Relaxed structures from a DFT study of the reaction O-H* + (O)2Ta(NtBu)(NEt2)* → (O)3Ta(NtBu)* + HNEt2 (later ligand exchange; following O-H* + Ta(NtBu)(NEt2)3 → O-Ta(NtBu)(NEt2)2* + HNEt2 and then O-H* + O-Ta(NtBu)(NEt2)2* → (O)2Ta(NtBu)(NEt2)* + HNEt2; the grafted Ta is bonded to two O and one OH of the surface) on hydroxylated α-Al2O3(0001), with 15.3 bridging OH per nm²

They can include metastable forms, forms that only their symmetry keeps from distorting, and reference structures, such as a clean host or a free molecule. Many lattices were held, and may come from another functional. Learned potentials proposed many of the starting structures, and made any amorphous part.

A slab (49 Al, 8 C, 38 H, 2 N, 84 O and 1 Ta atoms), relaxed in r2SCAN+rVV10 with the first 35 atoms held:
182
Lattice="12.5758 0 0 -6.2879 10.891 0 0 0 25" pbc="T T F"
Al 0.001 0 6
Al 8.085 1.556 6
Al 3.594 3.112 6
Al -0.897 4.668 6
Al 7.187 6.224 6
Al 2.696 7.78 6
Al -1.796 9.335 6
O 11.002 0.59 6.137
O 1.299 1.069 6.137
O 3.871 1.453 6.137
O 6.511 2.146 6.137
O 9.383 2.625 6.137
O -0.621 3.009 6.137
O 2.019 3.702 6.137
O 4.892 4.181 6.137
O 7.464 4.565 6.137
O -2.472 5.258 6.137
O 0.401 5.737 6.137
O 2.972 6.121 6.137
O 5.612 6.814 6.137
O -4.091 7.293 6.137
O -1.519 7.677 6.137
O 1.121 8.369 6.137
O 3.994 8.848 6.137
O 6.565 9.233 6.137
O -3.37 9.925 6.137
O -0.498 10.404 6.137
O 2.074 10.788 6.137
Al 5.39 1.038 7.002
Al 0.899 2.594 7.002
Al 8.984 4.149 7.002
Al 4.492 5.705 7.002
Al 0.001 7.261 7.002
Al -4.49 8.817 7.002
Al 3.594 10.373 7.002
Al 2.694 0.52 7.277
Al 10.78 2.075 7.279
Al 6.29 3.631 7.276
Al 1.796 5.189 7.279
Al -2.694 6.741 7.278
Al 5.389 8.299 7.28
Al 0.9 9.854 7.279
O 4.275 0.068 8.279
O 6.79 0.559 8.275
O 9.603 0.928 8.279
O -0.216 1.623 8.277
O 2.296 2.117 8.274
O 5.108 2.487 8.274
O 7.869 3.177 8.277
O 10.381 3.67 8.274
O 0.614 4.046 8.279
O 3.376 4.736 8.278
O 5.888 5.227 8.273
O 8.698 5.601 8.274
O -1.112 6.293 8.282
O 1.396 6.782 8.281
O 4.207 7.155 8.28
O 6.97 7.845 8.278
O -3.094 8.338 8.278
O -0.283 8.711 8.278
O 2.481 9.4 8.282
O 4.994 9.893 8.282
O -4.775 10.267 8.278
Al 8.092 1.552 9.149
Al 3.593 3.113 9.139
Al 7.185 6.22 9.143
Al -1.795 9.335 9.144
Al 0.002 0.004 9.153
Al -0.9 4.665 9.154
Al 2.694 7.778 9.158
Al 5.394 1.04 9.601
Al 0.891 2.603 9.611
Al 8.986 4.145 9.604
Al 4.482 5.709 9.606
Al -0.002 7.26 9.612
Al -4.496 8.817 9.601
Al 3.599 10.37 9.615
O 3.868 1.691 10.45
O 4.716 4.074 10.45
O -2.287 5.157 10.443
O 8.366 0.116 10.464
O 11.2 0.474 10.478
O 1.112 0.968 10.453
O 6.699 2.026 10.459
O 9.197 2.508 10.451
O -0.625 3.229 10.459
O 2.203 3.597 10.468
O 7.463 4.782 10.454
O 0.21 5.627 10.475
O 2.966 6.345 10.465
O 5.795 6.694 10.464
O 8.29 7.189 10.464
O -1.528 7.913 10.467
O 1.303 8.258 10.469
O 3.81 8.741 10.473
O 6.569 9.444 10.466
O -3.189 9.819 10.459
O -0.678 10.301 10.455
Al 2.695 0.545 11.352
Al 10.782 2.07 11.393
Al 6.3 3.613 11.378
Al 1.786 5.185 11.413
Al -2.701 6.743 11.364
Al 5.392 8.287 11.393
Al 0.906 9.85 11.39
Al 8.075 1.567 11.716
Al 3.602 3.16 11.693
Al -0.916 4.702 11.725
Al 7.149 6.206 11.707
Al 2.672 7.79 11.733
Al -1.807 9.383 11.703
Al -6.282 10.887 11.725
O 5.117 2.641 12.546
O 10.508 3.562 12.54
O 4.073 0.028 12.581
O 6.945 0.443 12.605
H 4.831 0.638 12.616
O 9.61 1.102 12.576
O -0.388 1.509 12.635
O 2.436 2.071 12.604
O 7.673 3.095 12.609
H 8.439 3.698 12.602
O 3.187 4.669 12.6
O 6.036 5.08 12.601
H 3.92 5.31 12.634
O 8.705 5.787 12.55
O -1.352 6.241 12.601
O 1.522 6.668 12.585
H -0.585 6.839 12.647
O 4.218 7.314 12.57
O 6.752 7.711 12.642
O -3.001 8.295 12.613
O -0.294 8.892 12.574
O 2.269 9.314 12.631
O 5.177 9.756 12.617
O -4.727 10.575 12.605
O 0.618 4.25 12.653
H 7.589 8.193 12.652
H 3.018 9.936 12.66
H -4.29 9.761 12.877
H 7.339 0.172 13.439
H 2.772 1.642 13.418
H 6.427 4.798 13.433
H -2.616 7.995 13.443
H 9.783 1.392 13.475
H 5.276 2.858 13.466
H -1.794 3.412 13.477
H 8.877 5.976 13.474
H 1.755 6.352 13.461
H 4.375 7.56 13.482
H -0.131 9.169 13.476
H 5.556 9.504 13.464
Ta 0.538 2.712 13.802
H 3.334 3.545 14.564
H 9.062 3.12 14.821
H -2.2 5.362 14.87
N -0.781 3.161 14.971
H -5.164 10.387 15.114
N 1.953 2.106 15.179
H -0.269 0.525 15.502
C 3.052 3.016 15.483
H 9.667 1.765 15.806
H 3.934 2.432 15.807
C 9.517 2.85 15.78
C 0.672 0.117 15.891
C -1.921 5.086 15.891
C -1.713 3.567 15.984
H -0.985 5.606 16.118
H 1.877 4.678 16.234
C 1.618 1.238 16.297
C 2.736 4.072 16.544
H 8.808 3.11 16.572
H -2.69 5.426 16.593
H 2.552 0.795 16.685
H 3.592 4.738 16.689
H -5.861 10.381 16.752
H 1.171 1.798 17.132
C -1.18 3.219 17.381
H -1.066 2.137 17.486
H 2.496 3.623 17.511
H -0.206 3.688 17.54
H -1.868 3.571 18.157

A slab (49 Al, 8 C, 38 H, 2 N, 84 O and 1 Ta atoms), relaxed in r2SCAN+rVV10 with the first 35 atoms held:
182
Lattice="12.5758 0 0 -6.2879 10.891 0 0 0 25" pbc="T T F"
Al 0.001 0 6
Al 8.085 1.556 6
Al 3.594 3.112 6
Al -0.897 4.668 6
Al 7.187 6.224 6
Al 2.696 7.78 6
Al -1.796 9.335 6
O 11.002 0.59 6.137
O 1.299 1.069 6.137
O 3.871 1.453 6.137
O 6.511 2.146 6.137
O 9.383 2.625 6.137
O -0.621 3.009 6.137
O 2.019 3.702 6.137
O 4.892 4.181 6.137
O 7.464 4.565 6.137
O -2.472 5.258 6.137
O 0.401 5.737 6.137
O 2.972 6.121 6.137
O 5.612 6.814 6.137
O -4.091 7.293 6.137
O -1.519 7.677 6.137
O 1.121 8.369 6.137
O 3.994 8.848 6.137
O 6.565 9.233 6.137
O -3.37 9.925 6.137
O -0.498 10.404 6.137
O 2.074 10.788 6.137
Al 5.39 1.038 7.002
Al 0.899 2.594 7.002
Al 8.984 4.149 7.002
Al 4.492 5.705 7.002
Al 0.001 7.261 7.002
Al -4.49 8.817 7.002
Al 3.594 10.373 7.002
Al 2.695 0.521 7.279
Al 10.78 2.075 7.277
Al 6.289 3.631 7.278
Al 1.797 5.187 7.279
Al -2.693 6.742 7.279
Al 5.39 8.297 7.28
Al 0.899 9.854 7.28
O 4.275 0.068 8.28
O 6.788 0.557 8.274
O 9.601 0.928 8.277
O -0.217 1.622 8.272
O 2.296 2.115 8.272
O 5.108 2.488 8.275
O 7.87 3.177 8.277
O 10.379 3.671 8.273
O 0.611 4.045 8.271
O 3.382 4.737 8.272
O 5.891 5.227 8.274
O 8.7 5.601 8.277
O -1.115 6.293 8.283
O 1.396 6.782 8.28
O 4.21 7.156 8.28
O 6.972 7.846 8.279
O -3.094 8.341 8.284
O -0.285 8.712 8.281
O 2.481 9.399 8.281
O 4.994 9.892 8.279
O -4.773 10.264 8.277
Al 0.004 0.005 9.14
Al 8.089 1.55 9.147
Al 3.591 3.115 9.147
Al 7.186 6.223 9.145
Al -0.897 4.663 9.152
Al 2.695 7.775 9.156
Al -1.796 9.341 9.151
Al 5.387 1.042 9.605
Al 0.9 2.597 9.608
Al 8.986 4.146 9.602
Al 4.484 5.702 9.605
Al -0.006 7.261 9.611
Al -4.486 8.824 9.608
Al 3.595 10.365 9.61
O 1.106 0.954 10.446
O -0.628 3.223 10.449
O 2.212 3.619 10.425
O 8.366 0.114 10.461
O 11.195 0.467 10.467
O 3.873 1.688 10.454
O 6.707 2.024 10.455
O 9.199 2.513 10.455
O 4.713 4.074 10.457
O 7.464 4.781 10.454
O -2.286 5.147 10.454
O 0.207 5.626 10.468
O 2.969 6.344 10.463
O 5.797 6.69 10.466
O 8.292 7.187 10.47
O -1.531 7.914 10.47
O 1.301 8.255 10.468
O 3.807 8.736 10.469
O 6.568 9.433 10.468
O -3.197 9.834 10.488
O -0.682 10.305 10.463
Al 2.689 0.6 11.429
Al 10.777 2.068 11.373
Al 6.295 3.61 11.369
Al 1.795 5.174 11.392
Al -2.696 6.739 11.364
Al 5.387 8.276 11.388
Al 0.903 9.847 11.387
Al 8.074 1.564 11.715
Al 3.583 3.136 11.714
Al -0.906 4.694 11.725
Al 7.153 6.198 11.711
Al 2.667 7.78 11.73
Al -1.816 9.392 11.709
Al 6.291 10.864 11.691
O 5.138 2.626 12.527
O 4.067 0.011 12.632
O 6.959 0.433 12.617
O 9.615 1.1 12.568
O -0.391 1.501 12.596
O 2.414 2.089 12.557
O 7.675 3.09 12.616
O -2.027 3.546 12.584
H 8.438 3.695 12.622
O 0.64 4.215 12.6
O 3.185 4.656 12.623
O 6.038 5.074 12.602
H 3.925 5.288 12.648
O 8.713 5.778 12.552
O -1.343 6.235 12.604
O 1.519 6.653 12.579
H -0.575 6.834 12.646
O 4.215 7.31 12.568
O -3.003 8.287 12.62
O -0.296 8.888 12.572
O 2.271 9.307 12.629
O 5.172 9.751 12.609
H 4.8 0.651 12.664
O 6.75 7.702 12.652
H 7.596 8.168 12.67
H 3.026 9.922 12.653
O -4.758 10.572 12.652
H -4.317 9.73 12.823
H 7.4 0.134 13.419
H 5.361 2.798 13.441
H 6.429 4.782 13.43
H 1.765 6.318 13.445
H -2.607 7.978 13.442
H 5.572 9.492 13.444
H 9.782 1.403 13.464
H -1.666 3.357 13.475
H 8.905 5.949 13.474
H 4.365 7.577 13.476
H -0.136 9.179 13.471
Ta 0.756 2.59 13.617
H 2.609 0.9 14.393
H 3.655 2.922 14.547
H 9.436 3.105 14.905
H -1.759 5.281 14.934
N -0.39 3.039 14.992
N 2.204 1.546 15.082
H -5.184 9.882 15.139
H 12.403 0.219 15.288
C 3.304 2.465 15.473
H 10.046 1.695 15.807
C 9.917 2.783 15.835
C -5.625 10.628 15.806
H 4.128 1.875 15.898
C -1.464 4.989 15.946
C -1.288 3.463 16.029
H 2.021 4.11 16.053
C 1.686 0.774 16.229
H -0.513 5.486 16.163
C 2.881 3.555 16.44
H 3.71 4.253 16.574
H 2.531 0.292 16.743
H 9.235 3.022 16.659
H -2.213 5.343 16.665
H 6.556 10.116 16.687
H 1.233 1.481 16.923
C -0.783 3.097 17.432
H 2.616 3.162 17.425
H -0.733 2.01 17.548
H 0.211 3.517 17.605
H -1.459 3.487 18.2

A slab (49 Al, 4 C, 27 H, 1 N, 84 O and 1 Ta atoms), relaxed in r2SCAN+rVV10 with the first 35 atoms held:
166
Lattice="12.5758 0 0 -6.2879 10.891 0 0 0 25" pbc="T T F"
Al 0.001 0 6
Al 8.085 1.556 6
Al 3.594 3.112 6
Al -0.897 4.668 6
Al 7.187 6.224 6
Al 2.696 7.78 6
Al -1.796 9.335 6
O 11.002 0.59 6.137
O 1.299 1.069 6.137
O 3.871 1.453 6.137
O 6.511 2.146 6.137
O 9.383 2.625 6.137
O -0.621 3.009 6.137
O 2.019 3.702 6.137
O 4.892 4.181 6.137
O 7.464 4.565 6.137
O -2.472 5.258 6.137
O 0.401 5.737 6.137
O 2.972 6.121 6.137
O 5.612 6.814 6.137
O -4.091 7.293 6.137
O -1.519 7.677 6.137
O 1.121 8.369 6.137
O 3.994 8.848 6.137
O 6.565 9.233 6.137
O -3.37 9.925 6.137
O -0.498 10.404 6.137
O 2.074 10.788 6.137
Al 5.39 1.038 7.002
Al 0.899 2.594 7.002
Al 8.984 4.149 7.002
Al 4.492 5.705 7.002
Al 0.001 7.261 7.002
Al -4.49 8.817 7.002
Al 3.594 10.373 7.002
Al 2.696 0.519 7.278
Al 10.779 2.074 7.279
Al 6.289 3.631 7.278
Al 1.797 5.188 7.279
Al -2.694 6.743 7.278
Al 5.39 8.298 7.279
Al 0.899 9.854 7.278
O 4.276 0.068 8.277
O 6.789 0.56 8.274
O 9.601 0.931 8.278
O -0.215 1.622 8.283
O 2.294 2.114 8.279
O 5.106 2.487 8.276
O 7.871 3.178 8.278
O 10.383 3.67 8.277
O 0.613 4.041 8.279
O 3.376 4.733 8.279
O 5.89 5.227 8.275
O 8.7 5.6 8.275
O -1.113 6.291 8.276
O 1.398 6.782 8.277
O 4.209 7.154 8.277
O 6.971 7.848 8.279
O -3.094 8.34 8.274
O -0.282 8.711 8.274
O 2.482 9.401 8.279
O 4.992 9.895 8.278
O -4.775 10.27 8.279
Al 3.593 3.11 9.146
Al -0.898 4.669 9.149
Al 7.189 6.223 9.148
Al -1.794 9.336 9.147
Al -6.286 10.889 9.15
Al 8.087 1.554 9.15
Al 2.697 7.778 9.154
Al 5.392 1.037 9.607
Al 0.894 2.593 9.604
Al 8.982 4.15 9.604
Al 4.49 5.705 9.606
Al 0 7.266 9.606
Al -4.491 8.819 9.606
Al 3.589 10.369 9.609
O 8.361 0.121 10.459
O 11.189 0.476 10.469
O 1.11 0.966 10.481
O 3.869 1.677 10.458
O 6.7 2.034 10.459
O 9.196 2.517 10.46
O -0.628 3.224 10.476
O 2.196 3.594 10.469
O 4.713 4.072 10.454
O 7.466 4.79 10.457
O -2.287 5.152 10.454
O 0.21 5.629 10.455
O 2.973 6.346 10.457
O 5.799 6.697 10.461
O 8.296 7.188 10.458
O -1.521 7.904 10.453
O 1.31 8.258 10.46
O 3.81 8.74 10.465
O 6.563 9.454 10.463
O -3.185 9.815 10.458
O -0.679 10.296 10.454
Al 2.716 0.514 11.398
Al 10.764 2.064 11.385
Al 6.302 3.632 11.386
Al 1.799 5.204 11.384
Al -2.699 6.75 11.377
Al 5.389 8.282 11.388
Al 0.902 9.85 11.386
Al 8.054 1.574 11.721
Al 3.619 3.124 11.706
Al -0.922 4.719 11.713
Al 7.165 6.238 11.716
Al 2.677 7.797 11.73
Al -1.809 9.354 11.71
Al 6.256 10.881 11.714
O 5.147 2.65 12.543
O 6.938 0.44 12.605
O 9.595 1.102 12.559
O -0.452 1.498 12.648
O 2.53 2.003 12.635
O 7.675 3.106 12.616
O -2.038 3.563 12.579
H 8.423 3.727 12.614
O 0.596 4.317 12.631
O 3.16 4.63 12.61
O 6.04 5.11 12.599
O 8.707 5.77 12.563
O -1.341 6.23 12.609
O 1.534 6.673 12.571
O 4.218 7.308 12.561
O 6.768 7.76 12.62
O -2.956 8.234 12.595
H 7.533 8.362 12.635
O -0.275 8.877 12.561
O 2.274 9.321 12.623
O 5.139 9.756 12.607
H 3.029 9.936 12.642
O -4.769 10.48 12.576
O -2.224 10.857 12.609
H 4.784 0.614 12.689
H 3.898 5.261 12.687
H -0.576 6.832 12.65
H 7.33 0.157 13.437
Ta 0.906 2.611 13.381
H 6.417 4.819 13.433
H 1.745 6.342 13.447
H -2.562 7.951 13.425
H 5.521 9.483 13.445
H 9.8 1.287 13.476
H 5.267 2.834 13.474
H -1.939 3.449 13.527
H 8.86 6.058 13.464
H 4.38 7.543 13.476
H -0.119 9.14 13.468
H -4.47 10.568 13.483
N 0.835 2.595 15.181
C 0.903 2.679 16.606
H 3.066 2.752 16.644
H 1.53 4.752 16.586
H -0.224 4.531 16.685
H 2.398 1.117 16.772
H -0.121 0.791 16.907
H -1.193 2.203 16.899
C 0.738 4.144 17.032
C 2.263 2.156 17.086
C -0.217 1.833 17.225
H 0.787 4.249 18.121
H 2.347 2.207 18.177
H -0.18 1.868 18.319

A slab (49 Al, 4 C, 27 H, 1 N, 84 O and 1 Ta atoms), relaxed in r2SCAN+rVV10 with the first 35 atoms held:
166
Lattice="12.5758 0 0 -6.2879 10.891 0 0 0 25" pbc="T T F"
Al 0.001 0 6
Al 8.085 1.556 6
Al 3.594 3.112 6
Al -0.897 4.668 6
Al 7.187 6.224 6
Al 2.696 7.78 6
Al -1.796 9.335 6
O 11.002 0.59 6.137
O 1.299 1.069 6.137
O 3.871 1.453 6.137
O 6.511 2.146 6.137
O 9.383 2.625 6.137
O -0.621 3.009 6.137
O 2.019 3.702 6.137
O 4.892 4.181 6.137
O 7.464 4.565 6.137
O -2.472 5.258 6.137
O 0.401 5.737 6.137
O 2.972 6.121 6.137
O 5.612 6.814 6.137
O -4.091 7.293 6.137
O -1.519 7.677 6.137
O 1.121 8.369 6.137
O 3.994 8.848 6.137
O 6.565 9.233 6.137
O -3.37 9.925 6.137
O -0.498 10.404 6.137
O 2.074 10.788 6.137
Al 5.39 1.038 7.002
Al 0.899 2.594 7.002
Al 8.984 4.149 7.002
Al 4.492 5.705 7.002
Al 0.001 7.261 7.002
Al -4.49 8.817 7.002
Al 3.594 10.373 7.002
Al 2.696 0.519 7.279
Al 10.779 2.075 7.279
Al 6.289 3.631 7.278
Al 1.797 5.188 7.279
Al -2.694 6.743 7.278
Al 5.39 8.298 7.28
Al 0.899 9.854 7.279
O 4.276 0.068 8.277
O 6.789 0.56 8.275
O 9.6 0.931 8.278
O -0.215 1.622 8.283
O 2.293 2.114 8.279
O 5.106 2.487 8.276
O 7.87 3.178 8.278
O 10.382 3.67 8.277
O 0.612 4.041 8.279
O 3.376 4.733 8.279
O 5.89 5.226 8.275
O 8.7 5.6 8.275
O -1.113 6.291 8.276
O 1.398 6.782 8.277
O 4.209 7.155 8.277
O 6.97 7.848 8.279
O -3.094 8.339 8.274
O -0.282 8.711 8.274
O 2.481 9.401 8.279
O 4.992 9.894 8.278
O -4.775 10.269 8.279
Al 3.593 3.11 9.146
Al -0.899 4.669 9.149
Al 7.188 6.223 9.148
Al -1.795 9.336 9.147
Al -6.287 10.889 9.149
Al 8.087 1.554 9.151
Al 2.696 7.778 9.154
Al 5.392 1.037 9.607
Al 0.893 2.593 9.603
Al 8.981 4.151 9.605
Al 4.489 5.705 9.607
Al -0.001 7.266 9.606
Al -4.492 8.819 9.606
Al 3.589 10.369 9.608
O 8.36 0.122 10.46
O 11.189 0.476 10.468
O 1.11 0.965 10.48
O 3.868 1.677 10.458
O 6.699 2.035 10.461
O 9.195 2.517 10.46
O -0.628 3.225 10.476
O 2.195 3.594 10.469
O 4.712 4.071 10.455
O 7.466 4.79 10.458
O -2.288 5.153 10.454
O 0.21 5.63 10.456
O 2.972 6.346 10.457
O 5.799 6.697 10.461
O 8.296 7.188 10.458
O -1.522 7.904 10.453
O 1.309 8.258 10.461
O 3.809 8.741 10.466
O 6.562 9.453 10.463
O -3.185 9.814 10.458
O -0.679 10.297 10.454
Al 2.715 0.514 11.398
Al 10.763 2.065 11.384
Al 6.301 3.631 11.388
Al 1.798 5.204 11.385
Al -2.699 6.751 11.377
Al 5.389 8.282 11.388
Al 0.902 9.851 11.386
Al 8.055 1.575 11.722
Al 3.618 3.123 11.705
Al -0.922 4.72 11.714
Al 7.165 6.238 11.716
Al 2.676 7.798 11.73
Al -1.809 9.354 11.709
Al 6.255 10.88 11.713
O 5.144 2.651 12.546
O 6.938 0.441 12.606
O 9.597 1.103 12.56
O -0.452 1.499 12.643
O 2.527 2.002 12.633
O 7.674 3.107 12.617
O -2.038 3.563 12.577
H 8.42 3.732 12.612
O 0.595 4.318 12.635
O 3.16 4.63 12.61
O 6.038 5.11 12.599
O 8.706 5.77 12.564
O -1.342 6.23 12.61
O 1.534 6.674 12.572
O 4.218 7.309 12.561
O 6.767 7.76 12.621
O -2.956 8.235 12.594
H 7.532 8.362 12.634
O -0.275 8.877 12.561
O 2.273 9.322 12.624
O 5.139 9.757 12.607
H 3.029 9.935 12.642
O -4.77 10.479 12.576
O -2.224 10.857 12.608
H 4.784 0.615 12.686
H 3.899 5.26 12.685
H -0.577 6.833 12.651
H 7.328 0.159 13.439
Ta 0.905 2.609 13.382
H 6.413 4.819 13.435
H 1.749 6.344 13.448
H -2.564 7.953 13.426
H 5.524 9.48 13.443
H 9.806 1.286 13.476
H 5.25 2.839 13.479
H -1.954 3.456 13.527
H 8.859 6.056 13.466
H 4.381 7.541 13.476
H -0.119 9.142 13.468
H -4.474 10.566 13.484
N 0.843 2.572 15.182
H 2.893 1.6 16.575
C 0.963 2.584 16.606
H 2.501 4.109 16.594
H 1.518 0.492 16.726
H 0.854 4.745 16.743
H 11.742 1.409 16.906
H -1.1 3.162 16.937
C 1.914 1.462 17.043
C 1.525 3.939 17.057
C -0.417 2.364 17.24
H 2.042 1.448 18.13
H 1.639 3.981 18.146
H -0.356 2.355 18.333

A slab (49 Al, 4 C, 27 H, 1 N, 84 O and 1 Ta atoms), relaxed in r2SCAN+rVV10 with the first 35 atoms held:
166
Lattice="12.5758 0 0 -6.2879 10.891 0 0 0 25" pbc="T T F"
Al 0.001 0 6
Al 8.085 1.556 6
Al 3.594 3.112 6
Al -0.897 4.668 6
Al 7.187 6.224 6
Al 2.696 7.78 6
Al -1.796 9.335 6
O 11.002 0.59 6.137
O 1.299 1.069 6.137
O 3.871 1.453 6.137
O 6.511 2.146 6.137
O 9.383 2.625 6.137
O -0.621 3.009 6.137
O 2.019 3.702 6.137
O 4.892 4.181 6.137
O 7.464 4.565 6.137
O -2.472 5.258 6.137
O 0.401 5.737 6.137
O 2.972 6.121 6.137
O 5.612 6.814 6.137
O -4.091 7.293 6.137
O -1.519 7.677 6.137
O 1.121 8.369 6.137
O 3.994 8.848 6.137
O 6.565 9.233 6.137
O -3.37 9.925 6.137
O -0.498 10.404 6.137
O 2.074 10.788 6.137
Al 5.39 1.038 7.002
Al 0.899 2.594 7.002
Al 8.984 4.149 7.002
Al 4.492 5.705 7.002
Al 0.001 7.261 7.002
Al -4.49 8.817 7.002
Al 3.594 10.373 7.002
Al 2.697 0.519 7.278
Al 10.779 2.075 7.279
Al 6.289 3.631 7.277
Al 1.798 5.188 7.279
Al -2.694 6.743 7.278
Al 5.39 8.298 7.279
Al 0.899 9.854 7.278
O 4.277 0.068 8.278
O 6.789 0.56 8.274
O 9.601 0.931 8.278
O -0.215 1.622 8.282
O 2.294 2.114 8.279
O 5.106 2.487 8.276
O 7.871 3.178 8.278
O 10.382 3.67 8.277
O 0.613 4.042 8.279
O 3.376 4.733 8.279
O 5.889 5.227 8.275
O 8.7 5.6 8.275
O -1.113 6.291 8.276
O 1.399 6.782 8.277
O 4.209 7.154 8.278
O 6.971 7.848 8.279
O -3.093 8.339 8.274
O -0.282 8.711 8.275
O 2.482 9.401 8.28
O 4.992 9.894 8.278
O -4.774 10.269 8.279
Al 8.087 1.554 9.15
Al 3.593 3.11 9.146
Al -0.898 4.67 9.149
Al 7.188 6.224 9.148
Al -1.794 9.336 9.147
Al -6.286 10.889 9.148
Al 2.697 7.778 9.155
Al 5.393 1.037 9.607
Al 0.894 2.593 9.604
Al 8.982 4.151 9.604
Al 4.49 5.705 9.606
Al 0 7.266 9.606
Al -4.491 8.819 9.606
Al 3.589 10.369 9.609
O 8.362 0.122 10.459
O 11.189 0.477 10.467
O 1.111 0.965 10.478
O 3.869 1.677 10.458
O 6.7 2.034 10.459
O 9.196 2.518 10.459
O -0.627 3.226 10.476
O 2.196 3.594 10.47
O 4.712 4.072 10.455
O 7.466 4.79 10.458
O -2.288 5.152 10.454
O 0.21 5.63 10.456
O 2.973 6.346 10.458
O 5.799 6.698 10.461
O 8.296 7.188 10.458
O -1.522 7.904 10.453
O 1.31 8.258 10.461
O 3.81 8.741 10.466
O 6.563 9.454 10.463
O -3.185 9.815 10.458
O -0.679 10.297 10.455
Al 2.716 0.514 11.398
Al 10.764 2.066 11.382
Al 6.302 3.632 11.386
Al 1.798 5.204 11.385
Al -2.699 6.751 11.377
Al 5.389 8.283 11.389
Al 0.902 9.851 11.387
Al 8.055 1.575 11.72
Al 3.618 3.122 11.706
Al -0.922 4.72 11.715
Al 7.165 6.238 11.716
Al 2.677 7.797 11.731
Al -1.809 9.354 11.71
Al 6.257 10.881 11.712
O 5.147 2.65 12.543
O 6.94 0.44 12.606
O 9.598 1.103 12.56
O -0.445 1.504 12.637
O 2.529 2 12.633
O 7.675 3.105 12.616
O -2.038 3.563 12.579
H 8.422 3.729 12.614
O 0.593 4.322 12.637
O 3.158 4.627 12.612
O 6.039 5.11 12.599
O 8.706 5.77 12.564
O -1.342 6.231 12.61
O 1.535 6.673 12.572
O 4.218 7.309 12.562
O 6.768 7.76 12.621
O -2.957 8.235 12.594
H 7.532 8.362 12.636
O -0.274 8.877 12.561
O 2.274 9.322 12.624
O 5.14 9.759 12.608
H 3.029 9.936 12.643
O -4.769 10.478 12.575
O -2.223 10.857 12.609
H 4.784 0.614 12.688
H 3.897 5.257 12.691
H -0.578 6.834 12.65
H 7.333 0.157 13.436
Ta 0.907 2.612 13.382
H 6.417 4.82 13.434
H 1.745 6.338 13.447
H -2.563 7.951 13.425
H 5.524 9.484 13.446
H 9.798 1.299 13.475
H 5.267 2.837 13.474
H -1.941 3.454 13.527
H 8.858 6.058 13.465
H 4.381 7.542 13.477
H -0.12 9.142 13.469
H -4.474 10.572 13.483
N 0.82 2.553 15.179
H -0.091 0.451 16.529
H 1.682 0.455 16.593
C 0.79 2.429 16.602
H -1.366 2.622 16.726
H 2.936 2.636 16.813
H -0.49 4.159 16.857
H 2.047 4.162 16.942
C 0.779 0.94 16.976
C -0.477 3.104 17.145
C 2.029 3.102 17.207
H 0.741 0.797 18.061
H -0.53 3.036 18.237
H 2.034 3.012 18.298
